Computed values

According to r2SCAN+rVV10, Cs3Ba2PaS6 [C2/m] has an electron band mass of 49.00 m_e.